Calculated properties

We ran r2SCAN+rVV10 on a surface O atom (bonded to Ir, and to Nb of the adsorbate; 0.9 Å above the adsorbate-free surface's top heavy atom) beside reacted NbCl5 (split into Cl4Nb (on Ir and O) and Cl (on Ir)) on Ir(111) with one fcc-bound O atom per four top-layer Ir atoms (2×2 periodicity) (coverage 0.98 per nm²) (remark: other products may be lower) and found that its bond length O-Ir is 2.07 Å and its bond length O-Nb (to the adsorbate) is 1.78 Å.